Calculated properties

YCoGe2 (Cmcm) was studied in LAK (remark: not checked against measurements), where its ballistic conductance per area (across the (001) plane) equals 0.698 ×10¹⁵ S/m², its ballistic conductance per area (across the (100) plane) equals 0.596 ×10¹⁵ S/m², its ballistic conductance per area (across the (010) plane) equals 0.296 ×10¹⁵ S/m², its ballistic conductance per area (across the (110) plane) equals 0.585 ×10¹⁵ S/m², its ballistic conductance per area (across the (101) plane) equals 0.652 ×10¹⁵ S/m² and its ballistic conductance per area (across the (011) plane) equals 0.683 ×10¹⁵ S/m².